Calculated properties

We ran WC on MnAl₆Si₂ in P-62m, no. 189 and found that its E_f is -0.08 eV atom⁻¹.
We ran r2SCAN on BaCuSnF₆ in C2, no. 5 and found that its E_f is -2.73 eV atom⁻¹.
When Pb₄SSe₃ in C2/m, no. 12 is calculated with MACE-MPA-0 (machine-learned potential), the E_f is -0.57 eV atom⁻¹.
We ran WC on Ca2BiTaO6 in Amm2 (remark: doubtful: it includes the strain energy of another functional's geometry) and found that its E_f is -2.47 eV atom⁻¹.
We ran r2SCAN-L on ZrTa2SiC4 in P3m1 and found that its E_f is -0.11 eV atom⁻¹.
We ran LAK on In₃BN₂As₂ in Pmm2, no. 25 (remark: doubtful: it includes the strain energy of another functional's geometry) and found that its E_f is 0.25 eV atom⁻¹.
We ran HSE06 on GaB₄P₅ in R3m, no. 160 (remark: doubtful: it includes the strain energy of another functional's geometry) and found that its E_f is -0.31 eV atom⁻¹.
We ran r2SCAN on Pd₅Cu₂Sb in I4/mmm, no. 139 and found that its E_f is -0.27 eV atom⁻¹.
We ran WC on tantalum dioxide in I4₁/amd, no. 141 (remark: doubtful: it includes the strain energy of another functional's geometry) and found that its E_f is -2.64 eV atom⁻¹.
When Hf₅C₄O in Immm, no. 71 is calculated with SevenNet-0 (machine-learned potential), the E_f is -1.34 eV atom⁻¹.
When TiReS3Se in R3m is calculated with r2SCAN+D3(BJ), the E_f is -0.90 eV atom⁻¹.
When TaW₅Cr in Fmm2, no. 42 is calculated with r2SCAN+rVV10 (remark: doubtful: it includes the strain energy of another functional's geometry), the E_f is 0.06 eV atom⁻¹.
When Mo3NbCN2 in Imm2 is calculated with PBEsol, the E_f is -0.50 eV atom⁻¹.
When Rb2PbSe2O8 in R-3m is calculated with OFR2, the E_f is -1.23 eV atom⁻¹.
We ran RPA@r2SCAN on TiRuNi₂Si₅ in P3m1, no. 156 and found that its E_f is -0.33 eV atom⁻¹.
We ran r2SCAN on CoAl₆Ge₂ in P-6, no. 174 and found that its E_f is -0.03 eV atom⁻¹.
We ran r2SCAN on Ca₄ZnTe₄S in Immm, no. 71 and found that its E_f is -1.61 eV atom⁻¹.
When Co3CuNi4 in P4/mmm is calculated with MACE-MPA-0 (machine-learned potential), the E_f is 0.00 eV atom⁻¹.
We ran r2SCAN on SnPb₃Se₂Te₂ in Cmmm, no. 65 and found that its E_f is -0.50 eV atom⁻¹.
When ZrTiSn2S8 in C2/m is calculated with r2SCAN, the E_f is -1.01 eV atom⁻¹.
When NaCuS in P6₃/mmc, no. 194 is calculated with r2SCAN, the E_f is -0.81 eV atom⁻¹.
When Cu5Li4 in I4/mmm is calculated with r2SCAN, the E_f is 0.02 eV atom⁻¹.
We ran MS2 on Ge₈S₃Se₄Te in P4/mmm, no. 123 (remark: doubtful: it includes the strain energy of another functional's geometry) and found that its E_f is -0.15 eV atom⁻¹.
We ran PBEsol on YNi₂In in P6₃/mmc, no. 194 and found that its E_f is -0.41 eV atom⁻¹.
We ran r2SCAN on HfVSi4C6 in Cm and found that its E_f is -0.14 eV atom⁻¹.
When TiNbRu2Co2 in Imm2 is calculated with r2SCAN, the E_f is -0.11 eV atom⁻¹.
When La₂Rh₄PdBi₃ in P-4m2, no. 115 is calculated with MACE-MPA-0 (machine-learned potential), the E_f is -0.54 eV atom⁻¹.
We ran LDA on CdZnSSe in R3m and found that its E_f is -0.69 eV atom⁻¹.
When In₇PAs₆ in R3m, no. 160 is calculated with MACE-MPA-0 (machine-learned potential), the E_f is -0.24 eV atom⁻¹.
When TiAgF₆ in P-1, no. 2 is calculated with TM (remark: doubtful: it includes the strain energy of another functional's geometry), the E_f is -2.56 eV atom⁻¹.
When TaAlN in P4/nmm is calculated with PET-OMat-S (machine-learned potential), the E_f is -0.61 eV atom⁻¹.
When Ba₂CaSe₃ in P-3m1, no. 164 is calculated with r2SCAN, the E_f is -2.33 eV atom⁻¹.